Simulation summary

Within HSE06 + Boltzmann transport with a constant mean free path, NaTl-type LiZn (Fd-3m) (r2SCAN structure) (remark: the same calculation in r2SCAN missed its lab check) is found to have an apparent carrier density from the size of the mean Hall coefficient at 295 K of 12.2 ×10²² cm⁻³ and a Hall mobility at 295 K per nm of mean free path of 0.611 cm²/(V s).

ZrNiSb (Pnma) (r2SCAN structure, axes b < a < c) was studied in LAK + Boltzmann transport with a constant mean free path (remark: the same calculation in r2SCAN missed its lab check), where its apparent carrier density from the size of the mean Hall coefficient at 295 K equals 1.66 ×10²² cm⁻³ and its Hall mobility at 295 K per nm of mean free path equals 1.76 cm²/(V s).

Within LAK + Boltzmann transport with a constant mean free path, Hf3Nb2Ga3 (P63/mcm) (r2SCAN structure) (remark: the same calculation in r2SCAN missed its lab check) is found to have an apparent carrier density from the size of the mean Hall coefficient at 295 K of 0.820 ×10²² cm⁻³ and a Hall mobility at 295 K per nm of mean free path of 2.41 cm²/(V s).

Within LAK + Boltzmann transport with a constant mean free path, Pd3Tl2S2 (R-3m) (r2SCAN structure) (remark: the same calculation in r2SCAN missed its lab check) is found to have an apparent carrier density from the size of the mean Hall coefficient at 295 K of 1.27 ×10²² cm⁻³ and a Hall mobility at 295 K per nm of mean free path of 2.02 cm²/(V s).

Within HSE06 + Boltzmann transport with a constant mean free path, rock-salt ScSe (Fm-3m) (r2SCAN structure) (remark: the same calculation in r2SCAN missed its lab check; the lattice has imaginary phonons at 295 K in one or more functionals) is found to have an apparent carrier density from the size of the mean Hall coefficient at 295 K of 3.07 ×10²² cm⁻³ and a Hall mobility at 295 K per nm of mean free path of 2.13 cm²/(V s).

Within LAK + Boltzmann transport with a constant mean free path, SnLi (P2/m, No. 10) (r2SCAN structure, axes b < a < c) (remark: the same calculation in r2SCAN missed its lab check; so anisotropic that a polycrystal's value can lie far from the mean) is found to have an apparent carrier density from the size of the mean Hall coefficient at 295 K of 4.65 ×10²² cm⁻³ and a Hall mobility at 295 K per nm of mean free path of 0.978 cm²/(V s).

Within PBEsol + Boltzmann transport with a constant mean free path, MoSi2-type AlAu2 (I4/mmm, No. 139) (r2SCAN structure) (remark: the same calculation in r2SCAN missed its lab check; the lattice has imaginary phonons at 295 K in one or more functionals) is found to have an apparent carrier density from the size of the mean Hall coefficient at 295 K of 3.62 ×10²² cm⁻³ and a Hall mobility at 295 K per nm of mean free path of 1.56 cm²/(V s).

titanium monosulfide (P-6m2, No. 187) (r2SCAN structure) was studied in HSE06 + Boltzmann transport with a constant mean free path (remark: the same calculation in r2SCAN missed its lab check), where its apparent carrier density from the size of the mean Hall coefficient at 295 K equals 0.156 ×10²² cm⁻³ and its Hall mobility at 295 K per nm of mean free path equals 3.98 cm²/(V s).

Within HSE06 + Boltzmann transport with a constant mean free path, CuZr5Sb3 (P63/mcm, No. 193) (r2SCAN structure) (remark: the same calculation in r2SCAN missed its lab check; so anisotropic that a polycrystal's value can lie far from the mean) is found to have an apparent carrier density from the size of the mean Hall coefficient at 295 K of 1.54 ×10²² cm⁻³ and a Hall mobility at 295 K per nm of mean free path of 1.71 cm²/(V s).

Within PBEsol + Boltzmann transport with a constant mean free path, Ba3Sn5 (Cmcm) (r2SCAN structure, axes b < a < c) (remark: the same calculation in r2SCAN missed its lab check) is found to have an apparent carrier density from the size of the mean Hall coefficient at 295 K of 1.88 ×10²² cm⁻³ and a Hall mobility at 295 K per nm of mean free path of 0.847 cm²/(V s).

Ir5La (P6/mmm, No. 191) (r2SCAN structure) was studied in r²SCAN + spin-orbit coupling + Boltzmann transport with a constant mean free path (remark: the same calculation in r2SCAN missed its lab check), where its apparent carrier density from the size of the mean Hall coefficient at 295 K equals 3.02 ×10²² cm⁻³ and its Hall mobility at 295 K per nm of mean free path equals 1.99 cm²/(V s).

Within LAK + Boltzmann transport with a constant mean free path, PbPt2O4 (P-1) (r2SCAN structure, axes a < b < c) (remark: the same calculation in r2SCAN missed its lab check; so anisotropic that a polycrystal's value can lie far from the mean) is found to have an apparent carrier density from the size of the mean Hall coefficient at 295 K of 2.39 ×10²² cm⁻³ and a Hall mobility at 295 K per nm of mean free path of 0.912 cm²/(V s).

gamma-NiZrH3 (r2SCAN structure, axes a < c < b) was studied in HSE06 + Boltzmann transport with a constant mean free path (remark: the same calculation in r2SCAN missed its lab check), where its apparent carrier density from the size of the mean Hall coefficient at 295 K equals 29.2 ×10²² cm⁻³ and its Hall mobility at 295 K per nm of mean free path equals 0.141 cm²/(V s).

Nb5GaSn2 (I4/mcm) (r2SCAN structure) was studied in r²SCAN + spin-orbit coupling + Boltzmann transport with a constant mean free path (remark: the same calculation in r2SCAN missed its lab check), where its apparent carrier density from the size of the mean Hall coefficient at 295 K equals 2.28 ×10²² cm⁻³ and its Hall mobility at 295 K per nm of mean free path equals 1.17 cm²/(V s).

Within r²SCAN + Boltzmann transport with a constant mean free path, Bi3Sr2 (Pnna, No. 52) (r2SCAN structure, axes c < b < a) (remark: this method missed its lab check; without dispersion, so weakly bound layers or chains may lie too far apart; so anisotropic that a polycrystal's value can lie far from the mean) is found to have an apparent carrier density from the size of the mean Hall coefficient at 295 K of 0.940 ×10²² cm⁻³ and a Hall mobility at 295 K per nm of mean free path of 1.59 cm²/(V s).

Cu2LaSi2 (I4/mmm, No. 139) (r2SCAN structure) was studied in r²SCAN + spin-orbit coupling + Boltzmann transport with a constant mean free path (remark: the same calculation in r2SCAN missed its lab check), where its apparent carrier density from the size of the mean Hall coefficient at 295 K equals 1.85 ×10²² cm⁻³ and its Hall mobility at 295 K per nm of mean free path equals 2.21 cm²/(V s).

Within r²SCAN + Boltzmann transport with a constant mean free path, FeB-type zirconium monosilicide (r2SCAN structure, axes b < c < a) (remark: this method missed its lab check; the bands' parts of the mean Hall coefficient nearly cancel, so unequal scattering could change even its sign) is found to have an apparent carrier density from the size of the mean Hall coefficient at 295 K of 0.691 ×10²² cm⁻³ and a Hall mobility at 295 K per nm of mean free path of 2.92 cm²/(V s).

Pd4Nb5P4 (I4/m, No. 87) (r2SCAN structure) was studied in LAK + Boltzmann transport with a constant mean free path (remark: the same calculation in r2SCAN missed its lab check), where its apparent carrier density from the size of the mean Hall coefficient at 295 K equals 1.94 ×10²² cm⁻³ and its Hall mobility at 295 K per nm of mean free path equals 1.37 cm²/(V s).

Within PBEsol + Boltzmann transport with a constant mean free path, Rh2BaB2 (I4/mmm, No. 139) (r2SCAN structure) (remark: the same calculation in r2SCAN missed its lab check; the mean Hall coefficient's sign depends on the scattering that is assumed) is found to have an apparent carrier density from the size of the mean Hall coefficient at 295 K of 1.98 ×10²² cm⁻³ and a Hall mobility at 295 K per nm of mean free path of 1.11 cm²/(V s).

Within r²SCAN + Boltzmann transport with a constant mean free path, PbY3C (Pm-3m, No. 221) (r2SCAN structure) (remark: this method missed its lab check) is found to have an apparent carrier density from the size of the mean Hall coefficient at 295 K of 0.800 ×10²² cm⁻³ and a Hall mobility at 295 K per nm of mean free path of 3.57 cm²/(V s).

α-molybdenum monoboride (r2SCAN structure) was studied in PBEsol + Boltzmann transport with a constant mean free path (remark: the same calculation in r2SCAN missed its lab check), where its apparent carrier density from the size of the mean Hall coefficient at 295 K equals 4.73 ×10²² cm⁻³ and its Hall mobility at 295 K per nm of mean free path equals 1.27 cm²/(V s).

PtYP (P-6m2, No. 187) (r2SCAN structure) was studied in r²SCAN + Boltzmann transport with a constant mean free path (remark: this method missed its lab check), where its apparent carrier density from the size of the mean Hall coefficient at 295 K equals 2.00 ×10²² cm⁻³ and its Hall mobility at 295 K per nm of mean free path equals 1.76 cm²/(V s).

Zn17La2 (R-3m, No. 166) (r2SCAN structure) was studied in r²SCAN + Boltzmann transport with a constant mean free path (remark: this method missed its lab check; the bands' parts of the mean Hall coefficient nearly cancel, so unequal scattering could change even its sign), where its apparent carrier density from the size of the mean Hall coefficient at 295 K equals 2.08 ×10²² cm⁻³ and its Hall mobility at 295 K per nm of mean free path equals 1.38 cm²/(V s).

delta-zirconium dihydride (Fm-3m, No. 225) (r2SCAN structure) was studied in LAK + Boltzmann transport with a constant mean free path (remark: the same calculation in r2SCAN missed its lab check; the lattice has imaginary phonons at 295 K in one or more functionals), where its apparent carrier density from the size of the mean Hall coefficient at 295 K equals 3.83 ×10²² cm⁻³ and its Hall mobility at 295 K per nm of mean free path equals 1.20 cm²/(V s).